Computed values

Compound; Functional; Result
cubic ScAl3 (111)/trigonal NiTe2 (0001); r2SCAN+rVV10; "ideal work of separation (W_sep) 1.24 J/m²; shortest distance across the interface 2.75 Å; ΔΦ (ScAl3 relative to NiTe2) -0.32 eV"
tetragonal KAgO (110)/rhombohedral Sb2Te2Se (0001); r2SCAN+rVV10; "ideal work of separation (W_sep) 0.32 J/m²; shortest distance across the interface 3.23 Å; interface dipole potential step ΔV -0.81 eV"